{"compound": "ordered Ba0.5Sr0.5Ag2", "space_group": "Immm, no. 71", "method": "r²SCAN+rVV10", "formation energy [eV/atom]": -0.25}
{"compound": "LiTlCl2", "space_group": "Cmcm, no. 63", "system": "+3% biaxial strain in (010), no Poisson relaxation", "method": "SOGGA", "mean electronic relative permittivity": 3.527, "long-wavelength refractive index (mean over directions)": 1.878}
{"compound": "BaAg2Zn", "space_group": "R-3m", "method": "DFT (r2SCAN)", "theoretical band gap [eV]": 0.00}
{"compound": "NiPtBi2", "space_group": "P-3m1, no. 164", "method": "SevenNet-0 (machine-learned potential)", "remark": "without LO-TO splitting", "highest zone-center phonon [cm-1]": 162}